Computed values

oxygen adsorbed on +2%-strained Pt(111) after dosing 1000 L O2 at 280 K; kinetic Monte Carlo on r²SCAN (VASP); oxygen coverage: 0.24 ML
oxygen adlayer formed by exposing Ti(0001) to 300 langmuirs of O2 at 600 K; kinetic Monte Carlo on the mean of r²SCAN and BEEF-vdW (remark: a bulk oxide is more stable); oxygen coverage: 1 ML